CaCdAl4Ge2 (#166)
functional: PBEsol
volume: 21 Å³ per atom